Calculated properties

With mTASK, we obtain for Al4PAs2Sb (I-4) a mean electron mass of 0.28 m_e. Calculations on Ba4AuZn (#123) with PET-OMat-S (machine-learned potential) yield a volume of 43.1 Å³/atom. Calculations on ordered InP0.75Sb0.25 (#160) with LDA (remark: without LO-TO splitting) yield a top optical phonon of 324 cm-1. With r²SCAN, we obtain for ordered Sn0.2Si0.3Ge0.5 (#160) (remark: without LO-TO splitting) a top optical phonon of 393 cm-1.